Formula, Symmetry, Case, Theory, "d_min(Co–P), q = +2 [Å]", Cobalt displacement from the lattice site in the +2 charge state [Å], "d_min(Co–P), q = 0 [Å]", Cobalt displacement from the lattice site in the 0 charge state [Å], "d_min(Co–P), q = -1 [Å]", Cobalt displacement from the lattice site in the -1 charge state [Å]
zinc-blende InP, F-43m, Co on In's site, r2SCAN+rVV10, 2.18, 0.07, 2.31, 0.03, 2.33, 0.05